| Crystal | Symmetry | System | Functional | Result | observed |
|---|---|---|---|---|---|
| Na4Fe3ZnAs4 | Pmm2 | - | PET-OMat-S (machine-learned potential) | bulk modulus 39 GPa | - |
| (001) rocksalt scandium nitride surface | - | 11.2 Å slab | PBEsol | work function 3.57 eV | - |
| indium gallium aluminum phosphide In₂GaAl₃P₆ | Cm, No. 8 | - | PET-OMat-S (machine-learned potential) | formation energy -0.45 eV per atom | - |
| ordered MoSe₁.₇₅S₀.₂₅ | - | V_{Se}⁰ defect (site 1 of 3) in a sheet, 36-atom supercell | HSE06 | computed widest gap near the Fermi level 1.706 eV; computed gap between filled and empty levels 1.706 eV | - |
| Sn2Sb2Te5 | Cm | (010) surface, 9.3 Å film | PBEsol | work function 4.51 eV | - |
| indium gallium aluminum phosphide InGaAlP₃ | Cm, No. 8 | V_{P}⁰ defect (next to 1 Al, 2 Ga and 1 In), 36-atom supercell, +1.6% in-plane biaxial strain, (100)-oriented in the ordered crystal's frame | PBEsol | mean outward shift of the defect site's first shell of neighbours -0.139 Å; largest shift of a host atom 0.687 Å | - |
| L1₁-ordered PtCu | - | - | PBEsol | lattice constant a 2.701 Å; lattice constant c 12.79 Å | a = 2.7, c = 12.9 Å (L1_1 (rhombohedral, ordered)) |
| zinc oxide | - | - | PBE | computed smallest direct gap 0.791 eV | band gap 3.2 eV (bulk) |